Simulation summary

MACE-MPA-0 (machine-learned potential) run on Hf3Zr2TaN6 in P3m1 finished: Hill shear modulus = 150.2 GPa, E_Hill = 378.8 GPa, C11 = 477.3 GPa, C12 = 148.8 GPa, C13 = 155.1 GPa, C33 = 502.4 GPa